DFT results

We ran a mean-field microkinetic model on optB88-vdW//rev-vdW-DF2 (worse than guessing on published processes) on thermal ALD of Mo on Mo(111) using MoOCl4 and CH3OH (doses: 10 Pa for 2 s then 100 Pa for 10 s, with 5 s purges) (remark: this model missed its lab check; saturation is unsure, as dense layers rebuild the surface; no growth of Mo, with solid MoCl2 favoured; that may be false, as this functional puts deposition too far uphill) and found that its net Mo growth per cycle at 100 °C is 0.00 atoms/nm² and its net Mo growth per cycle at 200 °C is 0.00 atoms/nm².